- vacant Se site in free-standing monolayer 1T-SnSe2: r2SCAN+rVV10 (remark: not checked against measurements) neutral-state formation energy with the Se chemical potential set to elemental solid Se 1.59 eV, neutral defect formation energy (Sn-rich) 1.03 eV, neutral defect formation energy (Se-rich) 1.59 eV
- reaction Al(C2H5)2(EtCp)* → Al(C2H5)(EtCp)* + C2H5* on Al/Ni-terminated NiAl(110): RPBE//rev-vdW-DF2 (remark: the path may not begin at the reactant's pose) transition-state energy relative to the gas-phase reactant 0.74 eV
- Mg/Si co-substituted wurtzite GaN with cation-site fractions of 16.7% Mg and 16.7% Si, (0001)-oriented film at -2% biaxial strain, single Ga32Mg8Si8N48 special quasirandom structure: r²SCAN (remark: not checked against measurements) electromechanical coupling factor kt² 0.9 %
- 6-atom Ag cluster on Ru(0001), with a full layer of H in fcc hollows, putative global minimum, unreacted with the surface: RPBE (remark: the same calculation in r2SCAN+rVV10 missed its lab check) energy gain per atom on clustering of isolated adatoms (positive if clustering is favourable) 0.33 eV, detachment energy of one atom to an isolated adatom 0.30 eV, formation energy per metal atom (reference: bulk metal) 0.57 eV, energy released per atom on forming the adsorbed cluster from free gas-phase atoms (positive if exothermic) 1.44 eV, binding energy relative to separate adsorbed clusters of 4 and 2 atoms (positive if bound) 0.37 eV, binding energy relative to separate adsorbed clusters of 3 and 3 atoms (positive if bound) 0.18 eV
- beta-Si3N4, Si_N–Ti_Si center, charge +3, Cs symmetry, local vibrational mode: the 2nd highest of 4, mostly of atoms other than the defect's Si, in a phonon gap: r²SCAN (remark: its lab check passed, but had no case like this) Δω_harm (²⁸Si→³⁰Si at defect Si) -0.7 1/cm
- polar o-HfO2 co-doped on the cation sublattice with Lu (3.12%) and Ta (3.12%), 0 GPa, Hf30LuTaO64 quasirandom supercell, single configuration: r2SCAN+rVV10 ⟨Z*⟩ of Lu 3.92 e, ⟨Z*⟩ of Hf 5.21 e, ⟨Z*⟩ of Ta 6.20 e, ⟨Z*⟩ of O -2.60 e
- rutile TiO2 supercell (8 formula units) with 1 Al and 1 Ta substituting for Ti atoms, lowest-energy configuration found, (101) film epitaxially strained to SnO2, space group P1, ideal rutile axes, single domain at 0 K and constant strain: LDA (remark: the same calculation in r2SCAN+rVV10 missed its lab check; for one orientation of the dopants; r2SCAN+rVV10 missed a lab check of how strain shifts anatase's soft mode; undoped rutile TiO2 comes out much too soft) through-thickness polarization induced by a 1 MV/cm field (polarity with the stronger response) 8.09 μC/cm², out-of-plane Wst at 1 MV/cm (softer field polarity) 4.00 J/cm³
- amorphous In-Ga-Zn oxide (In:Ga:Zn = 1:3:6), O atom (bonded to 1 Ga and 3 Zn; 3.59 Å from the defect) at an O vacancy (charge 0; the missing O was bonded to 1 In, 1 Ga and 2 Zn; nearest metals Ga at 1.7 Å, Zn at 1.7 Å, Zn at 1.9 Å, In at 2.8 Å and Ga at 3.5 Å): HSE06 on r2SCAN geometries (remark: such values missed their lab check; a learned potential made the glass) C_Q (e²qQ/h) of ¹⁷O 4.17 MHz
- AlClI3 on the Al/Sc-terminated (111) surface of Al3Sc: rev-vdW-DF2 (remark: some starts fell apart, so it may be short-lived) q_ads (Bader) -0.72 e, change in work function due to adsorption of one adsorbate per 1.16 nm² 0.55 eV, highest harmonic wavenumber of the adsorbate 510 1/cm
- N_O + H near the a-Al2O3/bixbyite-In2O3(001) interface, located in bixbyite-type In2O3 at a distance of 0.1 Å from interface 1: r²SCAN (remark: one site in one model; includes a wider rearrangement of the stack; the passivant doesn't stay bonded at the defect; not checked against measurements) binding energy (positive if bound) relative to interstitial H 7.3 Å into the bixbyite In2O3 (Fermi level at the VBM of bixbyite In2O3) -0.21 eV
- thermal ALD of Ir on Ir(111) from Ir(cod)Cp, then CH3CH2I, then H2, doses: 10 Pa for 2 s then 100 Pa for 10 s then 100 Pa for 10 s, with 5 s purges, cod: 1,5-cyclooctadiene: a mean-field microkinetic model on rev-vdW-DF2 (worse than guessing on published processes) (remark: this model missed its lab check; the model has no sink for the precursor's carbon, so any that stays limits growth; no growth of Ir; that may be false, as this functional puts deposition too far uphill) net Ir GPC at 100 °C 0.00 atoms/nm²
- (111) surface of silicon with one H atop every top-layer Si atom, etch step F2(g) → F (on a further H) + F (on a further Si), with the surface's Si-H parted, which frees HF (the first reaction of F2 near the Si-H end group's bond of (*Si)3SiH), cell area 1.15 nm²: r2SCAN+rVV10 ΔE_ZPE for the reaction, from isolated reactants to product 0.06 eV
- reactant complex for the gas-phase reaction of Si(CH3)3(OCH3) with B(OH)(OSiH3)2 to give Si(CH3)3(OB(OSiH3)2) and CH3OH, singlet; second reactant: a molecular model of boron's hydroxyl; surface modeled: silica: ωB97X-D3(BJ) r_Si–O (bond cleaved in the reaction) 1.68 Å, Si-O MBO (bond broken on reaction) 0.98, r_H–O (bond cleaved in the reaction) 0.98 Å, H-O MBO (bond broken on reaction) 0.89, d(Si–O) for the bond formed by the reaction 3.84 Å, Mayer bond order (MBO) of the Si–O bond created during the reaction 0.00
- Ti-doped t-ZrO2 (P42/nmc, 6.25% Ti on cation sites), in-plane cell vectors of the polar phase's (111) plane scaled by -2% biaxial strain, own orientation of lowest energy, one special quasi-random Zr30Ti2O64 cell: r2SCAN+rVV10 ⟨Z*⟩ of Ti 5.13 e, ⟨Z*⟩ of Zr 5.43 e, ⟨Z*⟩ of O -2.70 e
- rock-salt TiN (space group Fm-3m), r2SCAN structure: LAK Fermi velocity averaged over the Fermi surface 7.66 ×10⁵ m/s
- argon–rhenium neutral-atom pair in isolation, lowest electronic state found, unrestricted calculation: scalar-relativistic MP2 (remark: unlike r2SCAN's) number of unpaired electrons (nα − nβ) at r = 0.9 Å 1, number of unpaired electrons (nα − nβ) at r = 1.8 Å 5
- Cl/InP(110) with 5.4 Cl atoms nm⁻² adsorbed on the originally clean surface, removal of one surface atom as InCl3(g), cell area 1.47 nm²: RPBE//r2SCAN+rVV10 (remark: not checked against measurements; a rebuilt layer, which a real surface needn't reach; an upper bound) minimum removal energy over the sites sampled, any ligands coming from the surface 1.59 eV
- SiMe4 adsorbed on α-quartz SiO2(0001) with 9.7 geminal silanols per nm², coverage 0.70 per nm², intact: rev-vdW-DF2//r2SCAN+rVV10 (remark: the same calculation in r2SCAN+rVV10 missed its lab check) adsorbate binding energy Eb (more negative = stronger binding) -0.28 eV
- m-ZrO2(-111), clean surface, reaction Zr* + SnCl4(g) → [1 Sn in Zr's place]* + ZrCl4(g) at a top Zr atom (originally bonded to 6 O), cell area 1.33 nm²: rev-vdW-DF2//r2SCAN+rVV10 (remark: not checked against measurements) ΔE_conv 1.77 eV
- Ba atom inserted into amorphous SiO2, total charge +2, sample mean over the set of cells: PBEsol on r2SCAN geometries (remark: not checked against measurements; a learned potential made the glass; a lower path may be missing) migration barrier over 10 Å from the lowest-energy site 1.31 eV
- gaseous BMe(AsH3), name: (arsine)(methyl)boron: ωB97X-D3(BJ) (remark: a ground state's spin is unsure) stockholder (Hirshfeld) charge on B -0.02 e, total Hirshfeld charge of the methyl group -0.03 e, Hirshfeld charge on the arsine ligand 0.05 e
- unmodified rhodium (111), ordered monolayer of the thiol C4H10S (R-SH → RS* + ½ H2, R = butyl): rev-vdW-DF2 (remark: this kind of calculation missed its lab check) energetically most favorable coverage on a per-molecule basis (out of 4.02, 4.6 and 5.36) 4.02 molecules/nm²
- CH3NCH2 adsorbed on Al-terminated θ-CuAl2(001): detailed balance with unit sticking on rev-vdW-DF2 (remark: this method missed its lab check on binding energies) log10 k_des (s⁻¹) at 200 °C -6.7, log10 k_des (s⁻¹) at 300 °C -2.4, log10 k_des (s⁻¹) at 400 °C 0.6
- bare Cu(111) slab, reaction Mo(MeCp)(CO)2(NO) → Mo(MeCp)(CO)2* + NO* (Mo(MeCp)(CO)2(NO) = dicarbonyl(methylcyclopentadienyl)(nitrosyl)molybdenum), supercell area of 0.88 nm²: r2SCAN+rVV10 (remark: a structure isn't fully relaxed) dTS(Mo–N) of the bond cleaved in the reaction 2.57 Å, lower limit on the imaginary-mode wavenumber at the TS 164 1/cm